DFT results

formula	symmetry	case	functional	calculated minimum vertical band gap [eV]	lab value
HfZrO4	I41/amd	(110) surface, 5.3 Å film	HSE12s	3.771	-
KHfO3	C2/c	(001) surface, 8.3 Å film	rMS-RPBEl	3.410	-
Mg2RuH6	Fm-3m	(111) surface, 11.4 Å film	HSE	4.509	-
AlNbO₄ (aluminum orthoniobate)	P2₁2₁2, No. 18	-	r²SCAN	3.029	-
OsBiSe	P2₁/c, No. 14	-	HSE	1.446	-
LuSeO₃Cl (010)	Pnma, No. 62	3.4 Å thick film	HSE	6.316	-
SnHg₃Se₄ (010)	Pmn2₁, No. 31	15.0 Å thick film	HSE	1.428	-
CsRb₃Au₄ (101̄0)	R3̄m, No. 166	8.3 Å thick film	HSE	1.794	-
HgTeSe₂	C2/m, No. 12	ultrathin sheet, 3 layers thick	GW (G0W0@r2SCAN)	1.504	-
Cs₂Zn₂STe₂ (110)	C2/m, No. 12	12.4 Å thick film	r²SCAN	2.654	-
Ba₂Cu₂O₃	-	thin film exposing the (100) face, ~13 Å thick, indexed on the ordered crystal's axes, outermost Ba replaced by Ca	HISS	3.601	-
ZnWO₄ (zinc tungsten oxide)	P2₁/c, No. 14	-	r2SCAN+SOC	1.088	-
K₂Ag₂GeSe₄ (001)	Fddd, No. 70	10.7 Å thick film	r²SCAN	2.027	-
CsRbH₂Cl₄	I422, No. 97	-	HISS+SOC	7.136	-
Sr₃Si₂As₄ (001)	C2/c, No. 15	9.3 Å thick film	GGA-PBEsol	0.963	-
β-CsBiS₂	-	-	HSE12s	2.489	band gap = 1.43 eV (β, CsSbS2 type)